Calculated properties

compound & symmetry & case & theory & remark & result & measured \\
\hline
TaCrSe$_4$ & Pmn2$_1$, #31 & atomically thin sheet, 1 layer & GGA-PBE & - & work function 5.19 eV & - \\
ZnSiSb$_2$ (11-20) surface & R3m, #160 & 8.6 Å film & GGA-PBEsol & - & ionization potential 4.52 eV & - \\
GaIn$_2$AsSb$_2$ (010) surface & Imm2, #44 & 6.6 Å film & MACE-MPA-0 (machine-learned potential) & - & surface energy 0.39 J/m² & - \\
CuAgHf$_4$ (100) surface & C2/m, #12 & 22.7 Å film & GGA-PBEsol & - & surface energy 2.84 J/m² & - \\
LuNaO$_2$ (001) surface & I4$_1$/amd, #141 & 5.0 Å film & SevenNet-0 (machine-learned potential) & - & surface energy 0.86 J/m² & - \\
HgZnSeTe & R3m, #160 & - & HSE06 & - & computed smallest direct gap 0.223 eV & - \\
FeCrNb$_2$ (110) surface & P4/mmm, #123 & 6.5 Å film & MACE-MPA-0 (machine-learned potential) & - & surface energy 2.11 J/m² & - \\
bcc Nb (111) surface & - & 6.6 Å film & LDA & - & computed band gap 0.00 eV & bulk Nb (Im-3m): band gap 0 eV (a metal, no gap) \\
ordered PtGe$_{0.5}$Si$_{0.5}$ & P2$_1$/m, #11 & - & GGA-PBE & - & volume 16.1 Å³ per atom & - \\
tetragonal AuCsCl$_3$ & I4/mmm, #139 & Pt on the Au site (4-fold site), 1 in 6 & GGA-PBE & doubtful: the moment doesn't fit the electron count, so bands are partly filled on this k-mesh & net spin moment of the cell 0.742 μB; largest spin moment on one atom 0.325 μB & - \\
Al$_7$P$_6$As & Cm, #8 & neutral P vacancy defect (site 4 of 6), 42-atom cell & GGA-PBEsol & - & mean outward shift of the defect site's first shell of neighbours -0.232 Å; largest shift of a host atom 0.401 Å & - \\
NiCoSi$_2$ (110) surface & P4/mmm, #123 & 5.9 Å film & GGA-PBEsol & - & work function 4.91 eV & - \\
ZrOS & P3m1, #156 & atomically thin sheet, 2 layers & HSE06@PBE & - & computed band gap 1.28 eV & - \\
AlAs & - & (110) film, about 14 Å thick & GGA-PBE & - & computed smallest direct gap 1.374 eV & - \\
CSiO4 & I41md & - & r²SCAN & - & lattice constant a 5.486 Å; lattice constant c 7.543 Å & - \\
CdBaPF & P4/nmm, #129 & neutral Cd vacancy defect, 32-atom cell & GGA-PBEsol & - & computed widest gap near the Fermi level 1.224 eV; computed gap between filled and empty levels 0.000 eV & - \\
ordered Ta$_{0.5}$Nb$_{0.5}$C & R-3m, #166 & O on the C site, 1 in 14 & GGA-PBEsol & - & density of states within about 0.4 eV of the Fermi level 0.344 states/eV per atom & - \\
GaCo$_3$HfTa & P-6m2, #187 & - & GGA-PBE & - & density of states within about 0.4 eV of the Fermi level 1.197 states/eV per atom & - \\
ordered Hg$_{0.5}$Zn$_{0.5}$S & P3m1, #156 & - & GGA-PBE & - & lattice constant a 4.023 Å; lattice constant c 20.00 Å & - \\
GaIn$_3$TeSe$_3$ & P3m1, #156 & S on the Te site, 1 in 4 & PBE+D4 & doubtful: it includes the strain energy of another functional's geometry & substitution energy -0.90 eV & - \\
GaSe & P6$_3$/mmc, #194 & - & MS2 & doubtful: it includes the strain energy of another functional's geometry & formation energy -0.34 eV per atom & GaSe (phase not stated): formation enthalpy -161.2 kJ/mol \\
Cr$_3$Ag$_3$SeS$_2$Te$_3$ & Cm, #8 & - & GGA-PBEsol & - & volume 21.8 Å³ per atom & - \\
LiAgCl2 & C2/m & Cd substituting for Li, 1 in 8 & GGA-PBE & - & substitution energy 3.09 eV & - \\
ordered Ge$_{0.1}$Si$_{0.9}$ & I-4, #82 & P on the Si site (site 1 of 3), 1 in 27 & GFN1-xTB (tight binding) & - & computed widest gap near the Fermi level 0.545 eV; computed gap between filled and empty levels 0.000 eV & - \\